First-principles data

Q: What does r2SCAN+rVV10 give for a surface Ti atom (bonded to 5 N, and to O of the adsorbate; 0.1 Å above the adsorbate-free surface's top heavy atom) beside intact adsorbed SOCl2 on clean TiN(100) slab (coverage 0.86 per nm²) (remark: partly dissociated, with a bond stretched by over 18%; at best metastable, as a reacted form is lower)?
A: The d_min(Ti–N) is 2.11 Å, the max. Ti-N bond distance is 2.17 Å and the d(Ti–O_ads) is 1.96 Å.